DFT results

trigonal GaGeP [P3m1, No. 156], +4.5% shear, axes [0001] and [11-20] by DFT (PBEsol) → lowest q = 0 optical phonon frequency ν_opt (minus sign if imaginary) 59.45 1/cm
elpasolite K2NaInF6 by PET-MAD-S 1.6 (machine-learned potential) → cell volume per atom 15.5 Å³ per atom
trigonal Fe2Ga2S5 [P-3m1, No. 164], -1.2% uniaxial deformation along [11-20] by PBEsol+SOC (remark: not the ground state) → magnetization M 0.82 Bohr magnetons per atom
NiCu2Sn4 [C2/m], +1% uniaxial strain along [001] by DFT (LDA) → cell volume per atom 18.1 Å³ per atom
trigonal Pb2CdI6 [P-31m, No. 162], biaxially strained by -2.25% in the (0001) plane by GLLB-SC → computed smallest direct gap 3.790 eV
CsRb4I4Cl [Immm] by DFT (r2SCAN) → cell volume per atom 49.0 Å³ per atom
D022 TaNi3 [I4/mmm] by DFT (PBEsol) → electron-phonon resistivity at 300 K 9.5 micro-ohm cm
Ca5MgSe6 [Cm] by rMS-RPBEl → effective mass of electrons 0.33 m_e
monoclinic Ta2Nb7 [C2/m, No. 12] by DFT (r2SCAN) → near-Fermi-level density of states (DOS, window half-width ≈ 0.4 eV) 1.349 states/eV per atom
B5P2As2Sb [R3m] by DFT (PBEsol) → lowest q = 0 optical phonon frequency ν_opt (minus sign if imaginary) 85.79 1/cm, average high-frequency dielectric constant 10.08, directionally averaged lattice thermal conductivity κL at room temperature 194.7 W/m-K, lattice contribution to the thermal conductivity normal to the c axis at room temperature 254.1 W/m-K, isotopically pure lattice thermal conductivity κ_pure at room temperature, averaged over x, y and z 220.3 W/m-K, n_avg (long-wavelength limit, mean over directions) 3.175
RuPdZn2 [P4/mmm] by DFT (r2SCAN) → E_form -0.23 eV atom⁻¹
CdSn2Se2Te [P3m1], -3% biaxial strain in the (0001) plane by DFT (r2SCAN) → lowest q = 0 optical phonon frequency ν_opt (minus sign if imaginary) 51.79 1/cm
tetragonal La2EuCaMg2 [I4/mmm, No. 139] by MACE-MPA-0 (machine-learned potential) → C44 25.97 GPa, Poisson's ratio from the Hill-averaged bulk and shear moduli 0.237, isotropic aggregate VP 3.329 km s⁻¹, polycrystalline shear wave velocity 1.953 km s⁻¹, Debye temperature from elastic constants 197.6 K
LiAuH2 [R-3m], -3% uniaxial strain along [11-20] by hybrid DFT (HSE06) → unit-cell parameter c 14.41 angstrom, crystallographic density Dx 8.037 g/cm^3, average nearest-neighbor distance ⟨dNN⟩ 1.731 angstrom, minimum first-shell distance around H 1.648 angstrom, first-shell H bond distance (max.) 1.648 angstrom, mean transverse strain ε_trans 0.685 %
tetragonal BaMgAl [I4/mmm, No. 139] by hybrid DFT (HSE06) → E_form -0.15 eV atom⁻¹
rhombohedral CoPt2Al4 [R-3m, No. 166], +2.4% biaxial strain in (0001), no Poisson relaxation by DFT (r2SCAN) → near-Fermi-level density of states (DOS, window half-width ≈ 0.2 eV) 0.165 states/eV per atom, E_strain 20.55 meV atom⁻¹, half-trace of the in-plane stress tensor (compression negative) 8.906 GPa
RbBH4 [F-43m], on the lattice of CsBH4 by hybrid DFT (HSE06) → computed energy gap 6.96 eV
rhombohedral BeHgMg2Se4 [R3m, No. 160], constrained to the BeHgMg2S4 lattice by DFT (r2SCAN) → lowest q = 0 optical phonon frequency ν_opt (minus sign if imaginary) -28.20 1/cm, average high-frequency dielectric constant 5.679, n_avg (long-wavelength limit, mean over directions) 2.383
orthorhombic Ta5Nb3Pt2 [Amm2, No. 38] by DFT (PBEsol) → E_form -0.22 eV atom⁻¹
rhombohedral PbSnSSe [R3m, No. 160] by DFT (PBEsol) → E_form -0.49 eV atom⁻¹
orthorhombic AlB3P2Sb2 [Cmm2, No. 35] by hybrid DFT (HSE06) → cell volume per atom 16.9 Å³ per atom
CsCdSb [P63/mmc] by DFT (r2SCAN) → cell volume per atom 40.9 Å³ per atom
monoclinic AgBS2 [C2/c, No. 15], biaxially strained by -3% in the (001) plane by r2SCAN+D3(BJ) (remark: doubtful: it relaxed to a cell whose proportions differ from the given one's by over 8%) → lowest q = 0 optical phonon frequency ν_opt (minus sign if imaginary) 14.93 1/cm
AgTl4AlSe8 [P-42m] by DFT (r2SCAN) (remark: without LO-TO splitting) → maximum zone-center phonon frequency (no LO-TO splitting) 356 1/cm